initially bare Ag(111), after adsorbing 3.5 Br per nm² (0.86 nm² cell) was studied in r²SCAN+rVV10 (remark: from a provisional projection), where its mean ICOHP per Br–Ag bond for Br adsorbed in an fcc hollow and coordinated to 3 Ag equals -0.92 eV and its ICOBI_avg(Br–Ag) for fcc-hollow Br adatoms each bound to 3 Ag equals 0.16.
Within DFT-HSE06, N on O's site next to a vacancy of O in monoclinic HfO2 [P21/c] (on the O site with 3 Hf neighbours at a mean 2.08 Å and the O site with 3 Hf neighbours at a mean 2.08 Å, net spin 0 μB at charge +3 and 1 μB at charge +2, in a metastable form at charge +2) (remark: one charge is never the lowest (negative U); the host also self-traps holes; such barriers missed their lab check, and real ones can be far lower) is found to have a classical activation energy for hole capture at charge +2, from the CC diagram of 1.50 eV and a Marcus barrier for hole capture in charge state +2 of 1.31 eV.
Ni2Al3 [No. 164] (D513 structure, in shear on (0001) along [-12-10], other stresses relaxed) was studied in DFT-r2SCAN (remark: the indices depend on the axes' setting, which may be turned 180° about c from the usual one), where its E_strain at shear strain γ = 1.4% equals 0.9 meV atom⁻¹, its E_strain at shear strain γ = 3.5% equals 5.3 meV atom⁻¹, its E_strain at shear strain γ = 7% equals 20.9 meV atom⁻¹, its E_strain at shear strain γ = 10.5% equals 46.3 meV atom⁻¹, its E_strain at shear strain γ = 14% equals 80.9 meV atom⁻¹ and its E_strain at shear strain γ = 17.5% equals 123.1 meV atom⁻¹.
Within B3LYP-D4/C-PCM with 12 explicit outer waters, [Ti(C2O4)2(H2O)3] dissolved in water (pentagonal bipyramidal, singlet, ligand bound by 4 carboxyl O; ligand, in any protonation state: oxalate) is found to have an avg. d(Ti–O_carboxyl) of 2.020 Å, an average Ti–OH₂ bond length of 2.055 Å, a H-bond count with outer waters (solute as donor) of 5 and a number of HOH···solute hydrogen bonds from the outer waters of 5.
Within DFT-HSE06, the Zn–C complex (Zn_{Al}–C_{O}) in α-Al2O3 [No. 167] (charge +2, spin 1/2, about C1 symmetry, nucleus: O with 4 Al at 1.83 to 1.98 Å, 2.53 Å from the atom with the most spin) is found to have a p-projected spin magnetization within the atom's PAW sphere of 0.029 electrons.
Within DFT-r2SCAN, Al on Y's site next to Ge on Y's site in cubic Y2O3 [Ia-3] (in its lowest form at each charge) (remark: not checked against measurements) is found to have a defect relaxation volume in charge state -1 at E_F = E_VBM of -7.7 Å3, a relaxation volume at charge -1, Fermi level at the bottom of the conduction band of -12.1 Å3, a lowest (most negative or least positive) strain derivative of the formation energy among defect orientations, (001) biaxial tension, charge state -1, Fermi level at the valence band maximum of 42 meV/%, an upper bound over defect orientations of the formation energy change per unit tensile biaxial strain in the (001) plane, charge -1, Fermi level at VBM of 98 meV/%, a strain sensitivity of the defect formation energy under [110] uniaxial tensile stress, signed minimum over orientations (q = -1, Fermi level at VBM) of 0 meV/% and a formation energy change per unit tensile strain under [110] uniaxial stress, highest value over orientations, q = -1, E_F at the valence band maximum of 59 meV/%.
Within HISS, the vacancy–Ga complex (V_{As}–Ga_{As}) in zinc-blende GaAs (net spin 0 μB at charge +1 and 1 μB at charge 0, in a metastable form at charge 0) (remark: such values missed their lab check) is found to have an emission bandwidth at 0 K for electron capture by a center of charge +1 of 0.19 eV and a 0 K emission peak width (FWHM) for capture of a VBM hole by the 0 charge state of 0.12 eV.
The reaction O-H* + Ni(dmamp)2 → O-Ni(dmamp)* + Hdmamp (first ligand exchange; dmamp = 1-dimethylamino-2-methyl-2-propoxo) on alpha-cristobalite SiO2 (101) surface, single silanol coverage 4.9 /nm² (1.63 nm² cell) was studied in ωB97M-V//r²SCAN+rVV10 (remark: not checked against measurements), where its reactant adsorption energy (negative if bound) equals -1.86 eV, its reaction energy after desorption of the gaseous product, relative to the separated reactants equals -0.50 eV, its ΔE_rxn from the separated reactants to the adsorbed products, prior to desorption equals -1.73 eV and its desorption energy E_des (gaseous product) equals 1.23 eV.
Within DFT-r2SCAN, an O atom (bonded to 2 In and 1 Zn; to 3 In and 1 Zn without the defect; 3.00 Å from the defect) at an O vacancy holding one H (charge +1; as H on metal; the missing O was bonded to 1 In and 3 Zn; nearest metals Zn at 1.9 Å, Zn at 1.9 Å, In at 2.4 Å, Zn at 2.8 Å and In at 3.0 Å) in amorphous ternary oxide containing indium and zinc in a mole ratio of 1 to 2 (remark: such values missed their lab check; a learned potential made the glass; includes a lasting rearrangement of the glass) is found to have a ¹⁷O C_Q of -3.56 MHz and an EFG asymmetry parameter η of 0.51.
Within rev-vdW-DF2, Zr in place of one Co atom in the top plane of the ferromagnetic Co(0001) surface (remark: this method missed its lab check on pure metals) is found to have a substitution energy ΔE_sub (Zr source: solid Zr, Co sink: bulk ferromagnetic Co) of -0.85 eV and an energy change on moving the impurity to this site from an equivalent site 4.0 Å below the surface of -1.14 eV.
An ordered monolayer of the carboxylic acid C19H38O2 (R-COOH → RCOO* + H*, R = octadecyl, H* on a surface anion) on bare rutile GeO2(110) (2.8 molecules per nm², 1 per cell) was studied in rev-vdW-DF2 (remark: this kind of calculation missed its lab check; sensitive to the slab's thickness; such tilts were far too large), where its chain tilt angle from the surface normal equals 62 deg.
Within harmonic transition-state theory on RPBE//rev-vdW-DF2, the reaction Mo(C6H6)2* → Mo(C6H6)* + C6H6* on Si-terminated tetragonal MoSi2(112) precovered with 19.4 Mo per nm² (1.65 nm² cell) (remark: the barrier may be far too high, as the path may not begin at the reactant's lowest pose; the surface itself rearranges; only an estimate, as no saddle converged; may be too fast, as any rise to the separated fragments isn't counted) is found to have a log10 of the fraction of gas-phase collisions with the surface that lead to reaction at 300 °C of 0.0.
[Hf(C6H10NO4)(OH)(H2O)2] dissolved in water (distorted capped trigonal prismatic, singlet, ligand bound by 2 alcohol O, 1 amine N and 1 carboxyl O; ligand, in any protonation state: bicinate) was studied in B3LYP-D4/C-PCM with no outer waters, where its shortest bond length from Hf to the ligand's alcohol O equals 2.017 Å, its longest bond length from Hf to the ligand's alcohol O equals 2.071 Å, its Hf–O(carboxyl) distance equals 2.163 Å, its Hf–N(amine) distance equals 2.487 Å, its d(Hf–OH) equals 2.076 Å and its shortest Hf–OH2 bond length equals 2.316 Å.
Within DFT-r2SCAN, β-Ga2O3 (C2/m) with S on 1.11% of the O sites (6.3×10²⁰ cm⁻³) (periodic array of neutral dopants, site beside 3 Ga (1 of them tetrahedral), at the undoped r2SCAN lattice, no spin-orbit coupling) (remark: not checked against measurements) is found to have a VBM shift upon doping, with host-core alignment of -0.045 eV, a spectral weight retained by the valence band edge of 80 %, a S character of the VBM of 5.1 %, a ΔE_C on doping (host-core aligned) of 0.057 eV, a CBM spectral weight of 99 % and a percentage contribution of sulfur to the conduction band minimum (CBM) of 0.7 %.
An ordered monolayer of the phosphonic acid C18H39O3P (R-PO(OH)2 → RPO3H* + ½ H2, R = octadecyl) on clean Ti(0001) (3.85 molecules per nm², 2 per cell) was studied in r²SCAN+rVV10 on rev-vdW-DF2 geometries (remark: not checked against measurements; r2SCAN+rVV10's magnetism here may be an artefact; a packing that reacted further is lower, so the layer may not last; without spin, though the layer may be magnetic), where its per-molecule reaction energy ΔE_r (from the uncoated surface and gaseous reactant, ΔE_r < 0 favorable) equals -5.35 eV.
Within DD-r²SCAN, a substitutional Mn impurity at the Zr site in monoclinic ZrO2 (net spin 4 μB at charge -1 and 5 μB at charge -2) (remark: such values missed their lab check) is found to have a structural relaxation energy of the q = -1 state from the atomic positions of the q = -2 state of 1.44 eV, a S (q = -1, from the q = -2 geometry) of 31, an effective phonon energy at charge -1, -1/-2 configuration coordinate of 42 meV, a structural relaxation energy of the q = -2 state from the atomic positions of the q = -1 state of 1.64 eV, a S (q = -2, from the q = -1 geometry) of 42 and an effective phonon energy at charge -2, -1/-2 configuration coordinate of 35 meV.
the aqueous cleavage of the Si-O bond of Si(OH)3-OGa(OH)2(H2O) (a cluster model of a silicate of Ga) by F⁻ (3 further explicit waters, etchant at 1 mol/L, associative path) was studied in ωB97M-V/SMD//B3LYP-D4 (remark: this method missed its lab check; includes the metal's uptake of water; the metal may hold too few waters; forms with a further bridge, which can be much lower, were left out), where its ΔG(separated reactants → reactant complex) at 25 °C equals -13.2 kJ mol⁻¹, its free energy of the Si–F bond-forming transition state TS1 relative to the isolated reactants at 25 °C equals 47.6 kJ mol⁻¹ and its relative Gibbs energy of the intermediate adduct (25 °C, separated reactants taken as zero) equals -1.0 kJ mol⁻¹.
Within r²SCAN+rVV10 on r²SCAN geometries, an Ni atom dissolved interstitially in amorphous Y2O3 (charge +3, Fermi level at mid-gap, mean over cells' lowest sites) (remark: not checked against measurements; a learned potential made the glass; the glass settled further in some cells) is found to have a solution energy with bulk nickel as the reference state of 2.88 eV and a solution energy with a gas-phase Ni atom as reference of -1.96 eV.
An O atom (neighbours Ga at 1.92 Å (which has 4 O), Ga at 1.99 Å (5 O), In at 2.29 Å (5 O), In at 2.49 Å (5 O); 2.53 Å from the defect) at an O vacancy (charge +2; the missing O was bonded to 2 In and 2 Ga; nearest metals Ga at 2.1 Å, In at 2.3 Å, Ga at 2.4 Å, In at 2.7 Å and Ga at 3.3 Å) in amorphous In-Ga-Zn oxide (In:Ga:Zn = 2:3:1) was studied in r²SCAN with a full core hole (remark: such values missed their lab check; a learned potential made the glass), where its shift in the O K-edge absorption threshold with respect to the same atom without the defect equals 0.19 eV and its shift of the intensity-weighted mean energy of the O K-edge absorption vs. the same atom with the defect absent equals -0.23 eV.
Within PBEsol on r²SCAN+rVV10 geometries, a shorted capacitor of polar (Pca21) Hf0.5Zr0.5O2 (001) between Si-ended CoSi2(001) electrodes (8 cation planes thick, ordered alloy, fluorite-type CoSi2 strained to fit the film, abrupt single-domain model, polarization counted from cubic fluorite, with 1/2 H added for each outermost cation at its top interface, polarized toward the top interface) (remark: the same calculation in HSE06 missed its lab check; the electrode is strained by up to 5.1%) is found to have an n-type Schottky barrier with polarisation pointing away from the interface of 1.21 eV, an n-type SBH (polarization into the interface) of 0.83 eV, a φ_Bp at the interface where P points from the electrode into the film of 2.80 eV and a p-type Schottky barrier with polarisation pointing towards the interface of 3.18 eV.
Within harmonic transition-state theory on rev-vdW-DF2, AlCl3I* → AlCl3* + I* on θ-CuAl2(101) (Al/Cu-terminated) (remark: this method missed its lab check on barriers) is found to have a log10(k_1/s⁻¹), forward step, T = 200 °C of 12.3, a log10(k_1/s⁻¹), forward step, T = 300 °C of 12.3, a log10(k_1/s⁻¹), forward step, T = 400 °C of 12.3 and a log10 of the reverse reaction rate per site in s⁻¹ at unit coverages and 300 °C of 6.2.
The reaction GaCH3(g) + H* → GaH(CH3)* (insertion in a surface bond) at a surface Ge atom on H/Ge(111) (1.25 nm² cell) was studied in r²SCAN+rVV10 (remark: not checked against measurements), where its E_a (relative to the adsorbed state) equals 0.44 eV, its apparent barrier referenced to separated reactants equals 0.12 eV, its reverse activation energy equals 1.64 eV and its ΔE‡_overall, largest rise from any state to a subsequent one equals 0.44 eV.
Within DFT (LDA), wurtzite GaN with 25% Sr and 25% Si on the cation sublattice (stress-free, one quasi-random Ga24Sr12Si12N48 cell) (remark: not checked against measurements) is found to have a cell parameter a of 3.311 Å and a lattice constant c of 5.219 Å.
Within r²SCAN+rVV10, an O atom (bonded to N, and to Cu of the surface) of intact adsorbed Co(CO)3(NO) on clean Cu(111) (coverage 1.14 per nm²) is found to have a bond length d(O-N) of 1.29 Å, an O–Cu(surf) bond length of 2.03 Å and a vertical distance above the highest heavy atom of the adsorbate-free surface of 1.9 Å.